Computed values

Within LAK with a full core hole on r2SCAN geometries, an O atom (neighbours Ga at 1.82 Å (which has 4 O), In at 2.25 Å (6 O), In at 2.31 Å (6 O), In at 2.39 Å (6 O); 2.19 Å from the defect) at an O vacancy (charge +2; the missing O was bonded to 2 In and 1 Ga; nearest metals In at 2.0 Å, In at 2.3 Å, Ga at 2.5 Å, In at 3.1 Å and In at 3.4 Å) in a-In–Ga–Zn–O with cation ratio In:Ga:Zn = 2:1:1 (1 eV smearing, energy calibration from the experimental ZnO peak position) (remark: not checked against measurements; a learned potential made the glass; includes a lasting rearrangement of the glass) is found to have an O K-edge absorption intensity at the top of peak 1 of 3 (as a cross section) of 1.14 Mb, an O K-edge absorption cross section at the 2nd of 3 peaks of 0.82 Mb and an O K-edge absorption cross section at the 3rd of 3 peaks of 0.40 Mb.

Within DFT-LDA, the tetragonal P42/nmc phase of ZrO2 with Mg on 3.12% of the cation sublattice, 1.56% of O sites vacant for charge compensation and a further 1.56% vacant without compensation (fully relaxed, single Zr31MgO62 SQS) (remark: not checked against measurements) is found to have an average high-frequency dielectric constant ε∞ of 5.85.

The reaction C2H4(g) → C2H4* (addition to dangling bonds; one C atom bonds to each site) at two top atoms that face each other across a trough (bare Ge and bare Ge) on H/Ge(110) surface, H-covered everywhere but the reaction site (cell cross-section 1.36 nm² parallel to the surface) was studied in transition-state theory on rev-vdW-DF2//r2SCAN+rVV10 (remark: r2SCAN+rVV10 missed its lab check on barriers), where its lg(r/s⁻¹) per free surface site, gas → TS, 1 Torr, 400 °C equals 4.6, its lg(r/s⁻¹) per free surface site, gas → TS, 1 Torr, 500 °C equals 4.3, its log10 of the rate coefficient in s⁻¹ for crossing the barrier out of the adsorbed state at 300 °C equals 11.6, its log10 of the rate coefficient in s⁻¹ for crossing the barrier out of the adsorbed state at 400 °C equals 11.8 and its log10 of the rate coefficient in s⁻¹ for crossing the barrier out of the adsorbed state at 500 °C equals 11.9.

Within r2SCAN with semicore states, an O atom (bonded to 4 In at 2.12 to 2.27 Å) in In2O3 in the amorphous state (defect-free quenched configuration #5) (remark: such values missed their lab check; a learned potential made the glass) is found to have an electric quadrupole coupling constant C_Q of the O-17 nucleus of -1.40 MHz.

The reaction GaCH3(g) + H* → GaH(CH3)* (insertion in a surface bond) at a surface Sn atom next to Ge on H-covered Ge(001)-2×1 (2.56 nm² cell) was studied in HSE06-D3(BJ)//r2SCAN+rVV10 (remark: not checked against measurements), where its adsorption energy before reaction, E(adsorbed) − E(separated) equals -0.59 eV and its product energy referenced to the separated reactants equals -1.68 eV.

The reaction B-O + HCl → B-Cl + H-O of one molecule with one B-O bond in amorphous Si30B8O72 (borosilicate glass, 4 B : 15 Si) (one typical site, d(B–O) = 1.36 Å, ∠B–O–Si = 143°, attacked B coordination 3 O, leaving O coordination 1 B + 1 Si) was studied in r2SCAN on r2SCAN+rVV10 geometries (remark: barely checked against measurements; the glass is a bond-switching model; probably about 0.2 eV too low, to judge by coupled cluster on molecules; the highest of 2 saddles), where its transition state energy ETS (referenced to the free gas and pristine glass) equals 1.23 eV and its barrier to reaction from the molecule's energetically most favourable state beside the bond equals 1.07 eV.

Within r2SCAN+rVV10, a free-standing (001) film of 6 cation layers cut from α-PbO2-type (Pbcn) TiO2 (indexed on a 4.5 × 5.5 × 4.9 Å cell, 2×1 cell, with 5 H2O taken up on each face per 50 Å² cell) (remark: not checked against measurements) is found to have an ECoN in cation layer 1 from the surface (mean of both sides) of 5.5, an ECoN in cation layer 2 from the surface (mean of both sides) of 5.6 and an ECoN in cation layer 3 from the surface (mean of both sides) of 5.6.

The etch step (*O)3Si(OH) + HF(g) + NH3(g) → (*O)3SiF + H2O(g) + NH3(g) (HF replacing OH, with NH3 as the proton's relay) on TMS-functionalized amorphous SiO2 with 2.1 O-TMS groups/nm² and 2.1 OH groups/nm² (initial coordination shell of the reacting Si: 4 O at 1.60, 1.61, 1.62 and 1.65 Å, scissile bond 1.62 Å, supercell area 1.45 nm²) was studied in transition-state theory on HSE06-D3(BJ)//r2SCAN+rVV10 with a ωB97M-V cluster correction (remark: r2SCAN+rVV10 missed its lab check on barriers; a proton is already shared or passed in the adsorbed state; one patch of a glass that a learned potential made; one site of one small amorphous model; the products lie above the transition state), where its common logarithm of the rate coefficient in s⁻¹ for crossing the barrier from the adsorbed state at 25 °C equals -3.8, its common logarithm of the rate coefficient in s⁻¹ for crossing the barrier from the adsorbed state at 250 °C equals 3.3 and its common logarithm of the rate coefficient in s⁻¹ for crossing the barrier from the adsorbed state at 600 °C equals 7.1.

The O_C–N_C center in 4H-silicon carbide (space group #186) (4H polytype, charge -1, on the C site with 4 Si at 1.89 Å and the C site with 4 Si at 1.88 to 1.90 Å, atom: O with 2 Si at 1.64 to 1.66 Å, part of the defect) was studied in HSE06 ΔSCF on r2SCAN geometries (remark: such values missed their lab check), where its O 1s XPS chemical shift vs. O on the C site (q = +2) equals -3.77 eV.

a Si dangling bond (backed by three O) with added NH2 near the interface of SiO2 on Si0.75Ge0.25(110) strained to Si (in the amorphous SiO2, 4.3 Å away from interface 2) was studied in HSE06 hybrid DFT (remark: one site in one model; the site was built around H, so may be tight; a lower structure may be missing; not checked against measurements), where its E_bind (>0 = bound) relative to free NH2•, charge 0 before and after equals 4.92 eV, its binding energy of NH2 (positive for bound) referenced to the free NH2 radical, EF at the valence-band maximum of Si0.75Ge0.25 equals 4.35 eV, its energy released on binding a free NH2 radical, Fermi level at the middle of the Si0.75Ge0.25 band gap equals 4.80 eV and its Eb(NH2) relative to the isolated NH2 radical, Eb > 0 if bound, EF = EC of Si0.75Ge0.25 equals 4.92 eV.

Within r2SCAN with HSE06 band edges, the Ni_Ti defect in tetragonal lead titanium oxide (space group #99) (remark: such peaks were too low in GaN; this method missed its lab check on levels) is found to have a PL peak position for radiative electron capture by the -1 charge state of 1.59 eV.

Within PBEsol on HSE06 geometries, the B_Al–B_Al center in 2H-aluminum nitride (charge -1, spin 1/2, about C1 symmetry, nucleus: B with 3 N at 1.58 to 1.59 Å, part of the defect and with the most spin) (remark: this charge is never the stable one) is found to have an isotropic ¹¹B hyperfine coupling constant of 78.4 MHz, a ¹¹B anisotropic hyperfine constant b (A∥ = a + 2b) of 29.2 MHz, a boron-11 quadrupole coupling constant (QCC) of 0.34 MHz and an atomic spin population (Voronoi partitioning) of 0.419 electrons.

Within HSE06+rVV10 on r2SCAN+rVV10 geometries, lone vanadium atom on a free-standing one-layer GaSe membrane with one missing Se atom in the top face (remark: not checked against measurements; a trap on the path costs more to leave; from below, a trap on the path costs more to leave; assumes that the spin changes freely; leaving the opening costs more) is found to have a penetration barrier from above, relative to the landing site of 1.96 eV and a through-layer migration barrier for an atom landing on the lower face, relative to its landing site of 1.08 eV.

Br on O's site in monoclinic HfO2 (space group P21/c) (charge +2, spin 1/2, on the O site with 3 Hf at a mean 2.08 Å, about C1 symmetry, nucleus: O with 3 Hf at 2.09 to 2.16 Å, 4.42 Å from the atom with the most spin) was studied in HSE06 hybrid DFT (remark: this charge is never the stable one), where its site-projected net spin of p character (PAW sphere) equals 0.020 electrons.

An O atom (bonded to 3 Ga; 3.31 Å from the defect) at interstitial H (charge +1; as a hydroxyl; nearest metals Ga at 2.3 Å, Ga at 2.6 Å, Ga at 2.8 Å, Ga at 2.8 Å and Ga at 2.8 Å) in amorphous indium-gallium oxide (1:5 In:Ga) was studied in LAK on r2SCAN geometries (remark: such values missed their lab check; a learned potential made the glass), where its electric quadrupole coupling constant C_Q of the O-17 nucleus equals 5.99 MHz.

Within PBE0-D3(BJ)/SMD//B3LYP-D4, the aqueous reaction H2O + C6H8O3Si (SMILES O[Si](O)(O)c1ccccc1) → Si(OH)4 + C6H6 (SMILES c1ccccc1) (purely implicit solvation in pure water, undissociated molecules at 1 M) (remark: checked against only a few measurements) is found to have a ΔG_rxn at 25 °C of -103.7 kJ mol⁻¹.

Au on Sn's site in rutile SnO2 (space group P42/mnm) (charge -1, spin 1, about D2h symmetry, nucleus: Au with 6 O at 2.13 to 2.16 Å, part of the defect and with the most spin) was studied in HSE06 hybrid DFT (remark: the ground state is unsure), where its atomic spin population (Voronoi partitioning) equals 1.018 electrons, its integrated s spin density inside the atomic PAW sphere equals -0.019 electrons, its site-projected net spin of p character (PAW sphere) equals -0.018 electrons and its d-projected spin magnetization within the atom's PAW sphere equals 1.041 electrons.

Within r2SCAN on HSE06 geometries, C on O's site next to Si on Ga's site in β-Ga2O3 (space group C2/m) (charge 0, spin 1/2, on the Ga site with 4 O at a mean 1.84 Å and the O site with 3 Ga at a mean 1.87 Å, about C1 symmetry, nucleus: O with 3 Ga at 1.85 to 1.94 Å, 2.97 Å from the atom with the most spin) (remark: in a test radical the isotropic part was over 25% off the all-electron value) is found to have an isotropic hyperfine parameter a for ¹⁷O of -11.1 MHz and an electron–nuclear dipolar coupling constant T for ¹⁷O (A∥ = A_iso + 2T) of -4.80 MHz.

Within PBEsol on HSE06 geometries, the V_O–Ge_Y center in cubic yttrium(III) oxide (space group #206) (charge -2, spin 1/2, on the Y site with 6 O at a mean 2.28 Å, about C1 symmetry, nucleus: Ge with 1 O at 1.93 Å and 1 Y at 2.94 Å, part of the defect and with the most spin) is found to have a ⁷³Ge NQCC (eQV_zz/h) of 99.8 MHz and an atomic spin population (Voronoi partitioning) of 0.576 electrons.

Within GGA-PBEsol, manganese substituting for cobalt at the coincidence interface between Si-terminated CoSi2(111) and N-terminated WC-type TaN(0001) (areal solute density 1/0.86 nm⁻², commensurate 7:12 surface cells, θ = 10.9°, ε(TaN) = -2.2%, -2.2%) (remark: not checked against measurements; an idealized interface, with no sites tried inside the TaN; a lower structure may exist; the clean interface may be only metastable; the solute relaxes over 1 Å off that site) is found to have a minimum segregation energy over all sites, relative to a substitutional site in bulk CoSi2 (negative if bound) of -1.50 eV.

an extra Au atom in amorphous TiB2 (relaxed from the largest voids, mean over sites) was studied in r2SCAN meta-GGA (remark: a learned potential made the glass), where its net Bader charge on Au at the saddle point of the lowest-barrier jump equals -0.83 e, its atomic volume of Au from Bader analysis, saddle point of the easiest hop equals 19.2 Å3, its magnetic moment of Au at the saddle point of the lowest-barrier hop equals 0 Bohr magnetons and its d_min(Au–X), X = any atom, at the lowest-energy-barrier saddle point equals 2.12 angstrom.

hydrogen interstitial defect in amorphous In-Ga-Mg oxide of metal composition In:Ga:Mg = 1:1:1 (in charge state -1, bonded as H–O(Mg)(In)2 with O–Mg 2.05 Å and O–In 2.11, 2.36 Å, next O 1.64 Å from H) was studied in r2SCAN meta-GGA (remark: a learned potential made the glass; this method's wavenumbers just missed their lab check), where its harmonic O–H stretch wavenumber equals 3101 cm^-1, its oxygen–hydrogen bond length equals 0.995 angstrom and its Bader charge of the hydrogen atom equals 0.62 e.

Within r2SCAN meta-GGA, the recoil ejection of AlF from the surface of (111)-oriented aluminum with 10.9 × 10¹⁴ fluorine atoms/cm² added to its bare surface (kick along the outward normal to the group AlF as a whole with ligands that it shared with its neighbours, which has 6 Al-Al and 1 F-Al bonds to the surface and whose Al lies 4.28 Å below the highest atom, 0.83 nm² cell at 0 K) is found to have an average Al-Al bond length to the surface before the kick of 2.87 angstrom, a d(F–Al) for the bond to the surface before the kick of 1.80 angstrom, an Al–F distance inside the group before the recoil kick of 1.91 angstrom, a Q_Bader(group) before recoil of -0.44 e, a net atomic charge from Bader analysis of the Al atom about to be kicked of 0.49 e and a pre-recoil average Bader net charge of the aluminum atoms bonded to it of 0.43 e.

Within rev-vdW-DF2, CH2CHCO* + O* -> CHCHCO* + OH* on Ni (111) (remark: not checked against measurements) is found to have a ΔE of reaction with adsorbates at infinite separation of 0.06 eV.

Within HSE06 ΔSCF on r2SCAN+rVV10 geometries, a C atom (in C5H14NOSn; bonded to H, 2 C and Sn) of the adsorbed product of the step O-Sn(iPr)(NMe2)2* + H2O → O-Sn(iPr)(NMe2)(OH)* + HNMe2 (earlier: Sn(iPr)(NMe2)3 binds at O-H and loses NMe2 as HNMe2) on InGaZnO4 (amorphous, 6.9 surface OH per nm²) (surface concentration Γ = 0.86 nm⁻²) (remark: its lab check passed, but had no case like this; one small patch, and a learned potential made the glass; the surface is metastable, as it has a lower form; the product may have lower forms) is found to have a BE(C 1s) relative to E_vac of the surface prior to adsorption (single-line experimental calibration) of 289.65 eV.

The N_O–Al_Zr center in monoclinic zirconium oxide (space group #14) (charge +1, spin 1/2, on the O site with 3 Zr at a mean 2.09 Å, about C1 symmetry, nucleus: Zr with 7 O at 2.01 to 2.36 Å, 3.28 Å from the atom with the most spin) was studied in DD-PBE0 on HSE06 geometries (remark: this charge is never the stable one; the isotropic part lacks core polarization), where its ⁹¹Zr anisotropic hyperfine coupling constant b (A∥ = a + 2b) equals -2.00 MHz.

The reaction C2H2(g) → C2H2* (addition to dangling bonds; one C atom bonds to each site) at two top atoms that face each other across a trough (bare C and bare C) on otherwise H-passivated C(110) diamond surface (cell cross-section 1.07 nm² parallel to the surface) was studied in r2SCAN+rVV10, where its C-C distance at the transition state (a bond that the reaction forms, shorter of two) equals 2.29 Å, its C-C distance at the transition state (a bond that the reaction forms, longer of two) equals 2.96 Å and its lower limit of the transition-state imaginary frequency equals 344 cm^-1.

Within rev-vdW-DF2, SiCl2N(CH3)2* dissociation to SiClN(CH3)2* + Cl* over Si-terminated HfSi(210) (lattice constants b < c < a) (remark: not checked against measurements) is found to have a ΔE of reaction with adsorbates at infinite separation of -0.37 eV.

the elementary step CH3OH* + O* ⟶ CH3O* + OH* on O-precovered Ru(0001) at 9.8 O per nm² (1.02 nm² of surface per periodic cell) was studied in optB88-vdW//rev-vdW-DF2 (remark: not checked against measurements), where its ΔE of reaction with adsorbates at infinite separation equals 0.30 eV.

Sb-doped 2H-MoS2 (P63/mmc) with 1% of S sites substituted (3.7×10²⁰ cm⁻³) (bulk layered material, ordered neutral dopants, lattice constants fixed at pristine r2SCAN+rVV10 values, SOC neglected) was studied in TASK on r2SCAN+rVV10 geometries (remark: not checked against measurements), where its energy of the conduction valley at K relative to the valley between Γ and K (undoped host) equals -0.072 eV and its change on doping in the energy of the conduction valley at K relative to the valley between Γ and K equals 0.024 eV.

Within HSE06 band edges on the r2SCAN+rVV10 line-up, an MFM capacitor at V = 0 (film: Pca21 Hf0.5Zr0.5O2 (001), both electrodes: IrO2 (100) with O termination) (8 cation planes thick, ordered alloy, rutile IrO2 strained to fit the film, abrupt single-domain model, polarization counted from cubic fluorite, with 1/2 O added for each outermost cation at its top interface, polarized toward the top interface) (remark: this method missed its lab check; an electrode reconstructed) is found to have an electron barrier height for polarization directed away from the interface of 4.15 eV, an electron barrier Φe at the interface with positive bound polarization charge of 4.87 eV, a Φp (P pointing away from the interface) of 1.66 eV and a φBp at the interface where P points from the film into the electrode of 0.94 eV.

The V_N–Si_B center in BN (boron nitride) (space group #216) (charge 0, spin 1, about C3v symmetry, nucleus: Si with 3 N at 1.85 Å and 3 B at 2.18 Å, part of the defect and with the most spin) was studied in PBEsol on HSE06 geometries, where its atomic spin population (Voronoi partitioning) equals 0.361 electrons.